{"compound": "beta-gallium(III) oxide", "system": "defect pair of an oxygen-site vacancy and beryllium replacing gallium (V_O–Be_Ga), on the Ga site with 6 O neighbours at a mean 2.00 Å and the O site with 3 Ga neighbours at a mean 1.87 Å, net spin 1 μB at charge 0 and 0 μB at charge -1, in a metastable form at charge 0", "method": "DD-r2SCAN", "remark": "one charge is never the lowest (negative U); such values missed their lab check", "vertical emission energy if radiative (electron capture at charge 0) [eV]": 0.87, "vertical photoionization energy (electron release from charge -1) [eV]": 3.76}
{"compound": "diamond cubic Si", "space_group": "Fd-3m", "system": "Sn on Si's site next to Te on Si's site, net spin 1 μB at charge +1 and 0 μB at charge 0", "method": "DD-r2SCAN", "remark": "depends on the cell's size; such values missed their lab check", "vertical emission energy if radiative (electron capture at charge +1) [eV]": 0.14, "vertical photoionization energy (electron release from charge 0) [eV]": 0.17, "vertical emission energy if radiative (hole capture at charge 0) [eV]": 0.98, "vertical photoionization energy (hole release from charge +1) [eV]": 1.01}